## Mo in the Σ7 (0001) twist grain boundary of HCP Ru, substitutional at a Ru site 1.1 Å from the GB plane, one solute per 1.33 nm²
DFT (r2SCAN) results
remark: this method missed its lab check
segregation energy from a substitutional site in bulk Ru (negative if bound): -0.14 eV